| crystal | functional | remark | result |
|---|---|---|---|
| Ru(PF2)2(PF3)2* fragmentation step giving Ru(PF2)(PF3)2* + PF2* on an Ru(0001) slab | rev-vdW-DF2 | this method missed its lab check | ETS − EIS, with the adsorbed reactant as initial state 0.29 eV |
| *SiH2(CH3)2 → *SiH(CH3)2 + *H over Mo(110) | optB88-vdW//rev-vdW-DF2 | the same calculation in rev-vdW-DF2 missed its lab check; it probably has a faster way to split | ETS − EIS, with the adsorbed reactant as initial state 0.02 eV; transition-state energy referenced to the vapor-phase reactant -1.96 eV |